Simulation summary

Cs3PO2S2 (space group Imm2) by PBEsol+U → me* 0.36 m_e
rhombohedral SrCO3 (space group R3m) by BEEF-vdW → me* 0.88 m_e
trigonal CaInAlCl6 (space group P312) by DFT (LDA) → me* 0.79 m_e
monoclinic Fr3Cs3H2Cl4 (space group C2/m) by DFT (r2SCAN) → me* 0.48 m_e